DFT results

Ag diffusion along the (10-12)[1-210] symmetric tilt grain boundary in hcp Ru / PBEsol (remark: the same calculation in r2SCAN missed its lab check) / segregation energy relative to the most stable site in bulk Ru (negative = favourable): -0.60 eV